First-principles data

| Crystal | Case | Theory | Remark | Binding energy offset of the cobalt 2p3/2 photoemission peak from the substrate's own peak [eV] |
|---|---|---|---|---|
| bare (0001)-oriented cobalt surface | surface Co atom (bonded to 9 Co, and to 2 C of the adsorbate; 0.2 Å above the adsorbate-free surface's top heavy atom) beside the adsorbed product of the step ZnEt2 → ZnEt* + Et*, coverage 1.19 × 10¹⁴ cm⁻² | RPBE ΔSCF on r2SCAN+rVV10 geometries | its lab check passed, but had no case like this; the product may have lower forms; about the mean of a spin-split line | -0.12 |